{"formula": "Br3Cu2Rb", "sg": "Cmcm", "xc": "r2SCAN+rVV10", "mass per unit volume [g/cm^3]": 4.62, "decomposition energy (negative if stable) [meV per atom]": -2, "cohesive energy (E_coh) [eV per atom]": 3.15}
{"formula": "triuranium disilicide (U3Si2)", "sg": "P4/mbm", "xc": "DFT (r2SCAN)", "magnetic moment [μB per atom]": 0.00}
{"formula": "Ca5Cl6Cu2O4", "sg": "I4/mmm", "xc": "r2SCAN+rVV10", "mass per unit volume [g/cm^3]": 3.15, "decomposition energy (negative if stable) [meV per atom]": 50, "cohesive energy (E_coh) [eV per atom]": 4.70}
{"formula": "Br2Ca3Fe2O5", "sg": "Cmmm", "xc": "r2SCAN+rVV10", "ΔHf [eV per atom]": -2.42}
{"formula": "Y2Ni2Al", "sg": "Immm", "xc": "DFT (r2SCAN)", "V/N [Å3/atom]": 18.7}
{"formula": "lithium vanadium oxyfluoride (Li2VO2F)", "sg": "C2/m", "xc": "r2SCAN+U", "largest site-resolved magnetic moment [μB]": 1.47, "volume magnetization μ0M [T]": 0.00, "magnetic energy difference ΔE = E_other − EFM (lowest-energy other order) [meV per magnetic atom]": -57}
{"formula": "beta-WB", "sg": "Cmcm", "xc": "DFT (r2SCAN)", "magnetic moment [μB per atom]": 0.00}
{"formula": "CuNi4O8", "sg": "Cm", "xc": "DFT (r2SCAN)", "magnetic moment [μB per atom]": 0.00}